DFT results

SrCa2P2 [P-3m1], interstitial Sr, in the growth that favours it most
functional: r2SCAN+rVV10 with HSE06 band edges
remark: further charges may be stable
formation energy with Fermi level at valence band top (charge +2): -2.06 eV
formation energy with Fermi level at valence band top (charge +1): 0.01 eV
formation energy with Fermi level at valence band top (charge 0): 2.27 eV

tetragonal Na<sub>5</sub>Pr<sub>4</sub>Si<sub>4</sub>O<sub>16</sub>F [I-4, tetragonal], Si vacancy, at the defect's most favorable μ limit
functional: r2SCAN with HSE06 band edges
formation energy with Fermi level at valence band top (charge +4): 0.17 eV
formation energy with Fermi level at valence band top (charge +3): -0.26 eV
formation energy with Fermi level at valence band top (charge +2): 0.55 eV
formation energy with Fermi level at valence band top (charge +1): 2.13 eV
formation energy with Fermi level at valence band top (charge 0): 4.17 eV
formation energy with Fermi level at valence band top (charge -1): 6.77 eV